Simulation summary

Task: estimate the DFT-r2SCAN result for CsRbCaH4 (I4mm) (+4.5% shear strain between [100] and [001]).
Answer: mean nearest-neighbour distance 2.506 angstrom, shortest Cs–neighbor distance in the first coordination shell 3.039 angstrom and largest Cs–ligand distance in the first coordination shell 3.278 angstrom

Q: What does DFT-r2SCAN give for tetragonal Ag2CuSbSe4 (I-4) (with the lattice vectors of Ag2CuPSe4)?
A: The mean nearest-neighbour distance is 2.400 angstrom and the average nearest-neighbor distance at the 4-coordinate Sb site is 2.502 angstrom.

Q: What does r²SCAN+D3(BJ) give for orthorhombic BiIZn (Cmcm) (uniaxial strain ∥ [001]: +1.6%, transverse dimensions constant)?
A: The mean nearest-neighbour distance is 2.693 angstrom, the shortest Zn–neighbor distance in the first coordination shell is 2.690 angstrom and the largest Zn–ligand distance in the first coordination shell is 2.698 angstrom.

Task: estimate the r²SCAN+rVV10 result for rhombohedral HfO6SiSn2 (R3) (-3% equibiaxial strain in (0001), other strain components zero).
Answer: mean nearest-neighbour distance 1.875 angstrom, shortest Sn–neighbor distance in the first coordination shell 2.109 angstrom and largest Sn–ligand distance in the first coordination shell 2.114 angstrom